Computed values

Crystal, Space group, Case, Method, Remark, Result, measured
WV2Se4Te2, P3m1, NM calculation, LDA, doubtful: it includes the strain energy of another functional's geometry, energy relative to the solution obtained from ferromagnetic initial spins 5.29 meV per V atom, -
MgCdZn4O6, P3m1, -, PBEsol, -, volume per atom 13 A^3/atom, -
Hf2Mn3Ir, R-3m, 120° magnetic order, LDA, doubtful, volume per atom 14 A^3/atom, -
Co2Au3In2Bi, Pmm2, P = 4 GPa, PBEsol, -, DOS within ~0.2 eV of EF 0.866 states/eV per atom; spin polarization near EF -54.15 %; highest spin magnetic moment among all atomic sites 1.395 Bohr magnetons, -
tin, Cmcm, "biaxial ε∥ = -1.5%, (001) plane", r²SCAN, -, lattice constant a 4.571 Å; lattice parameter b 12.71 Å; lattice constant c 15.43 Å; volumetric mass density 5.277 g/cm3; mean nearest-neighbor separation 2.803 Å; minimum distance from Sn to its nearest neighbors 2.795 Å, "unstrained Sn (white tin (tetragonal), I41/amd): density = 7.31 g/cm³"
ZnIn3AsTe4, P1, "P1 ordered phase, 50% dissimilar pairs", HSE06, -, theoretical band gap 1.4 eV, -
CClN, I4mm, P = 4 GPa, TASK, -, theoretical band gap 5.9 eV, -
In4Al2PAs5, P3m1, -, r²SCAN, -, lattice constant a 4.180 Å; lattice constant c 20.67 Å; volumetric mass density 4.878 g/cm3; mean nearest-neighbor separation 2.524 Å, -
Ta8Nb2VMo, I4/mmm, -, r²SCAN, -, DOS within ~0.4 eV of EF 1.239 states/eV per atom, -
Fe2Ni5Pd5, Pmm2, "Pmm2 ordered phase, 67% dissimilar pairs", BEEF-vdW, -, magnetization M 0.9 μ_B/atom, -
C4H20B4Br2N2O6, P-1, at 3 GPa, rVV10, -, theoretical Eg^dir 3.526 eV, -
CdRuNi2C, P4/mmm, +1.5% [100] uniaxial strain, MACE-MPA-0 (machine-learned potential), -, E_strained − E_unstrained 1.360 meV/atom; uniaxial stress σ (positive in tension) 2.355 GPa, -